With DFT (r2SCAN), we obtain for rhombohedral H12Mg3Rh2 [R3] a calculated gap's slope with the logarithm of the volume of 4.71 eV, a gap's slope with pressure of -104.8 meV per GPa and a calculated least direct gap's slope with the logarithm of the volume of 4.54 eV.